First-principles data

Al(CH3)I* → Al(CH3)* + I*, Al/Cu-terminated θ-CuAl2(101); rev-vdW-DF2; stretched Al-I bond length in the TS geometry (bond breaking) 3.31 Å; imaginary frequency of the transition state (magnitude, rigid slab) 41 1/cm; net adsorbate charge at the transition state from Bader analysis 0.05 e; zero-point energy correction to the forward activation energy -0.01 eV